DFT results

- Ba2FeNbO6 (barium iron niobate) (P4/mmm, tetragonal), (001) in-plane biaxial strain of +3%: PBEsol (remark: not the ground state) magnetic moment 0.40 μB per atom